Computed values

r²SCAN-D4//ωB97X-D3(BJ) gives the gas-phase reaction Hf(CH3)2Cp2 + Si(NH2)4 → Hf(CH3)(NH2)Cp2 + Si(CH3)(NH2)3 (second reactant: a molecular model of an amino group; surface modeled: silicon nitride) (remark: not checked against measurements; another of the model's groups binds in the highest saddle, which may lie too low) an activation enthalpy at 298 K (from separated reactants, singlet path) of 94.4 kJ/mol.

r²SCAN gives the H-In pair (H_i–In_Sn) in cassiterite (tin(IV) oxide) (charge 0, C1 symmetry, local vibrational mode: the 2nd highest of 3, a bend or wag of H across its bond to O) an isotope shift of the harmonic wavenumber (D in place of the defect's H) of -316.9 cm-1, a harmonic H/D wavenumber ratio (D in place of the defect's H) of 1.371 and an isotope shift of the harmonic wavenumber (¹⁸O in place of ¹⁶O at an O 0.98 Å from the defect's H) of -2.3 cm-1.

HSE06 ΔSCF on r²SCAN+rVV10 geometries predicts that an O atom (in CH2O; bonded to C, and to 2 Hf of the surface) of reacted HCHO (turned into CH3O2 (with OH from the slab, on Hf)) on amorphous HfO2 surface at a coverage of 6.7 OH per nm² (0.84 nm⁻² coverage) (remark: not checked against measurements; one small patch, and a learned potential made the glass; other products may be lower) has a core-level O 1s binding-energy shift (relative to O bonded to C in gaseous HCHO) of -3.69 eV.

LAK on r²SCAN geometries gives an O atom (bonded to 1 In, 2 Ga and 1 Zn; 3.14 Å from the defect) at an O vacancy (charge 0; the missing O was bonded to 1 In, 1 Ga and 1 Zn; nearest metals Zn at 1.7 Å, Ga at 1.7 Å, In at 2.5 Å, Ga at 2.6 Å and In at 2.9 Å) in amorphous InGaZnO4 (remark: such values missed their lab check; a learned potential made the glass; includes a lasting rearrangement of the glass) a quadrupole coupling C_Q of ¹⁷O of 2.90 MHz.

r²SCAN+rVV10 gives a rearranged form of amorphous Si3N4 with F and NH, after replacing 0.9 N per nm² by 3 F each (in-plane supercell area: 1.16 nm2) (remark: one patch of a glass that a learned potential made) a shift of the vacuum level from the unmodified surface (against the potential deep in the slab) of 0.26 eV.

PBEsol ΔSCF on r²SCAN+rVV10 geometries predicts that a Hf atom (in Cl3Hf; bonded to 3 Cl, and to 2 F and O of the surface) of reacted HfCl4 (split into Cl3Hf (on F, O and Zn) and Cl (on Zn)) on fluorinated wurtzite ZnO(10-10), with 11.9 F per nm² (0.75 nm⁻² coverage) (remark: not checked against measurements; the surface is metastable, as it has a lower form; other products may be lower; less sure, as electrons probably drifted into a level that the hole pulls down; less sure for a transition metal in a compound) has a core-level Hf 4f7/2 binding-energy shift (relative to Hf bonded to 4 Cl in gaseous HfCl4) of -0.31 eV.

rev-vdW-DF2 predicts that adsorbed HCN on Al-terminated Al3Ta(110) (remark: this method missed its lab check) has an adsorption energy (negative if bound) of -1.33 eV and a formation energy (against CH4(g), NH3(g) and H2(g)) of 1.88 eV.

r²SCAN + SOC + Boltzmann transport with a constant relaxation time gives LaIrAs [I4_1md, No. 109] (r2SCAN-optimized geometry) (remark: the same calculation in r2SCAN missed its lab check on Hall coefficients for a constant mean free path; a component's sign depends on the scattering that is assumed) an ordinary weak-field Hall coefficient at 295 K (negative if electron-like) (field along a) of 2.93 ×10⁻¹⁰ m³/C, an ordinary weak-field Hall coefficient at 295 K (negative if electron-like) (field along c) of -0.785 ×10⁻¹⁰ m³/C and an ordinary weak-field Hall coefficient at 295 K (negative if electron-like) (averaged over directions) of 1.69 ×10⁻¹⁰ m³/C.

DFT-LDA gives tetragonal (P42/nmc) HfO2 with Sr on 6.25% of the cation sites and compensating vacancies on 3.12% of the O sites (clamped to the polar phase's (111) plane at -2% biaxial strain, in its own lowest orientation, one quasi-random Hf30Sr2O62 cell) (remark: not checked against measurements; the tetragonal cell is distorted, and is tetragonal only on average) a mean optical permittivity of 5.03.

transition-state theory on rev-vdW-DF2//r²SCAN+rVV10 gives tricarbonyl(trimethylenemethane)ruthenium adsorbed on a full inhibitor layer of pyridine (bound by pyridine → C5H4N* + ½ H2; 4.7 per nm²), less one molecule per cell, on clean W(110) surface (1.48 nm² periodic slab model) (remark: not checked against measurements; with estimated vibrations) a Arrhenius activation energy of molecular desorption (250 °C) of 0.56 eV, a log10 of the rate constant of molecular desorption in s⁻¹ (150 °C) of 10.9, a log10 of the rate constant of molecular desorption in s⁻¹ (250 °C) of 12.2 and a log10 of the rate constant of molecular desorption in s⁻¹ (350 °C) of 13.0.

transition-state theory on optB88-vdW//r²SCAN+rVV10 predicts that MoCl5 adsorbed on a full inhibitor layer of phenol (bound by phenol + OH* → C6H5O* + H2O; 3.6 per nm²) on amorphous Al2O3 with 7.2 OH per nm² (1.11 nm² cell, gas at 10 Pa) (remark: not checked against measurements; one patch of a glass that a learned potential made; the slab has a lower form; with estimated vibrations) has a log10 of the equilibrium fractional coverage by the intact molecule, ignoring reactions (400 °C) of -7.1.

HSE predicts that Sr on Si's site in Si2ON2 [Cmc21] has a distance from the Sr atom to its nearest neighbour, O (charge +2) of 2.27 Å, a displacement of the Sr atom from the lattice site (charge +2) of 2.48 Å, a distance from the Sr atom to its nearest neighbour, O (charge -1) of 2.18 Å, a displacement of the Sr atom from the lattice site (charge -1) of 1.98 Å, a distance from the Sr atom to its nearest neighbour, O (charge -2) of 2.20 Å and a displacement of the Sr atom from the lattice site (charge -2) of 0.90 Å.

ωB97X-D3(BJ) predicts that the reactant complex of the gas-phase protolysis RhCl(CO)2 + HN(CH3)2 → Rh(N(CH3)2)(CO)2 + HCl (singlet) has an entropy at 298 K and 1 bar relative to the separated reactants of -176.5 J/(mol K) and a total Hirshfeld charge on the first reactant's atoms of -0.24 e.

B3LYP-D4/C-PCM gives the intermediate in the aqueous cleavage of the Si-O bond of Si(OH)3-OB(OH)3⁻ (a cluster model of borosilicate glass) by acid hydrolysis with H3O⁺ (3 further explicit waters, etchant at 1 mol/L, associative path; at this point: adduct) a Si-O distance (bond to the leaving group) of 1.846 Å.

r²SCAN gives an O atom (bonded to 1 Ga and 3 Zn; 3.49 Å from the defect) at interstitial H (charge -1; as a hydroxyl; nearest metals Zn at 2.3 Å, Zn at 2.4 Å, Ga at 2.6 Å, Ga at 2.6 Å and Ga at 2.9 Å) in amorphous Ga-Zn oxide (Ga:Zn = 1:2) (remark: such values missed their lab check; a learned potential made the glass; metals trap two of the electrons, and in HSE06 such forms are almost never as stable as charge +1; the sign means little, as η is near 1) a quadrupole coupling C_Q of ¹⁷O of -2.89 MHz and a field-gradient asymmetry η of 0.96.

r²SCAN on r²SCAN+rVV10 geometries predicts that Sc in place of Al paired with Sc in place of Al at the 180° domain wall on (10-10) in wurtzite AlN (the zigzag inversion boundary IDB*, charge 0, defect at (0.333, 0.667, 0) and (-0.333, 0.333, 0.5) of the non-polar parent's cell, one defect per 93 Å² of wall, wall moving held flat) (remark: not checked against measurements) has a highest overall climb for the wall to pass the defect (easier direction) of 3.258 eV, a highest overall climb for the wall to pass the defect (harder direction) of 3.260 eV and a barrier for the same area of wall without the defect of 3.110 eV.